Cs$_{2}$Ag$_{4}$Cl$_{4}$IBr (space group Pm) by GGA-PBEsol -> mean distance from I to its 4 nearest neighbours 2.854 Å, mean distance from Br to its 4 nearest neighbours 2.773 Å